According to DFT (r2SCAN), CsKSnF6 (cesium potassium tin fluoride) (P312) has a mean electron effective mass of 0.71 m_e. At the DFT (r2SCAN) level, La2Zn3Si (lanthanum zinc silicide) (Fmmm) shows a shear modulus of 39.4 GPa, a Young's modulus of 99.0 GPa, a Poisson ratio of 0.26, a density of 6.11 g/cm³, a hydrostatic bulk modulus of 65.9 GPa and a universal anisotropy index of 0.78.